Computed values

We ran HSEsol on a two-dimensional crystal of ordered GaSbS<sub>1.5</sub>Te<sub>1.5</sub> (on the lattice of Sc2Sb2S3Te3) (remark: doubtful) and found that its E<sub>vac</sub> − E<sub>VBM</sub> is 5.44 eV. When GaAl<sub>2</sub>As<sub>3</sub> (P3m1) (-0.8% uniaxial strain along [1-100]) is calculated with DFT-PBEsol, the wavenumber of the lowest-lying optical phonon at the Brillouin zone centre (negative if imaginary) is 59.90 cm^-1. We ran DFT-PBEsol on ScAl3O6 (R-3) (on the lattice of GaAl3O6) and found that its incompressibility is 236 GPa. We ran DFT-PBEsol on a two-dimensional crystal of MnMgSSe (on the lattice of MnFeSSe) and found that its N(E) within ~0.2 eV of E<sub>F</sub> is 0.569 states/eV per atom, its DOS spin polarization near E<sub>F</sub> is -31.37 % and its maximum site-projected spin moment is 3.454 μB. When Hf<sub>4</sub>CP<sub>3</sub> (Pmmm) is calculated with DFT-PBEsol (remark: doubtful: it includes the strain energy of another functional's geometry), the formation energy per atom is -1.14 eV per atom. When ordered Cd<sub>0.2</sub>Hg<sub>0.4</sub>Zn<sub>0.4</sub>S (Imm2) is calculated with DFT-PBEsol, the effective mass of electrons is 0.09 m0. We ran PBE+D3(BJ) on SnZrSe<sub>3</sub>Te (P2<sub>1</sub>/m) and found that its formation energy per atom is -0.75 eV per atom. We ran DFT-PBEsol on MoCrSb<sub>4</sub> (P2/m) (-1.5% biaxial strain in the (001) plane, other dimensions held) and found that its N(E) within ~0.4 eV of E<sub>F</sub> is 0.804 states/eV per atom, its maximum site-projected spin moment is 2.408 μB, its strain energy per atom is 6.643 meV per atom and its mean biaxial stress (tension positive) is -3.132 GPa.